Calculated properties

Formula  Symmetry  Theory  Remark  Enthalpy of mixing ΔH_mix from the Cmmm end members Mg3ZnS4 and Mg3ZnSe4 [meV/atom]
orthorhombic Mg3 S3 Se1 Zn1  Amm2  DFT (PBEsol)  doubtful: the cell and its end members may not have kept one structure  15.59